Compound, Space group, Case, Theory, Remark, Result, experiment
AuTi₄SbN₂, "P-6m2, hexagonal", "neutral Vac_{N}, cell size N_atoms = 32", OFR2, -, density of states within about 0.4 eV of the Fermi level 0.707 states/eV per atom, -
NbCrB8, C2/m, -, AM05, -, density of states within about 0.4 eV of the Fermi level 0.223 states/eV per atom; energy of mixing from CrB4 and NbB4 in the Immm structure 53.30 meV/atom, -
TiHf₂Se₂Te₄, -, "neutral Vac_{Hf} in a sheet, cell size N_atoms = 27", r2SCAN+SOC, "doubtful: the average over energy may be far from the value at the Fermi level itself, and can even change the other way", density of states within about 0.4 eV of the Fermi level 0.258 states/eV per atom, -
Ge9S9AsSe8, -, "sheet, close pair", LDA, -, density of states within about 0.4 eV of the Fermi level 0.074 states/eV per atom, -
L21 SnCo₂Mn, -, -, r²SCAN, -, density of states within about 0.4 eV of the Fermi level 0.551 states/eV per atom; spin polarisation near the Fermi level -1.83 %; largest spin moment on one atom 3.458 μB, "ordered moment = 3.6 μB (L2_1, for Mn)"
InCuSc, "P31m, trigonal", "neutral Vac_{Cu} (next to 6 In and 3 Sc), cell size N_atoms = 27", OFR2, -, density of states within about 0.4 eV of the Fermi level 0.521 states/eV per atom, -
InCuNi₄, "F-43m, cubic", "Ag_{Ni}, site fraction 1/16", HSE06, not the ground state; doubtful, density of states within about 0.4 eV of the Fermi level 0.622 states/eV per atom, -
Ga₂IrHf₅, "Fmmm, orthorhombic", "neutral Vac_{Hf} (6-fold site), cell size N_atoms = 32", PBEsol, -, density of states within about 0.4 eV of the Fermi level 0.933 states/eV per atom, -
TiLa₃Sb₅, "P6₃/mcm, hexagonal", "As_{Sb} (8-fold site), site fraction 1/20", r2SCAN+SOC, -, density of states within about 0.4 eV of the Fermi level 0.315 states/eV per atom, -
VWTa₂S₈, "P-6m2, hexagonal", "Bi_{Ta}, site fraction 1/6", TM, -, density of states within about 0.4 eV of the Fermi level 0.379 states/eV per atom; largest spin moment on one atom 0.902 μB, -
Zn₂Pt₉Nb, "P4/mmm, tetragonal", "neutral Vac_{Pt} (site 2 of 4), cell size N_atoms = 24", r²SCAN, -, density of states within about 0.4 eV of the Fermi level 0.602 states/eV per atom, -
PdMoTiHf, "P4mm, tetragonal", "neutral Hf_{Pd}, cell size N_atoms = 32", PBEsol, -, density of states within about 0.4 eV of the Fermi level 0.745 states/eV per atom, -